Simulation summary

CdSbP [C2] was studied in LDA, where its volume per atom equals 25.3 Å3/atom.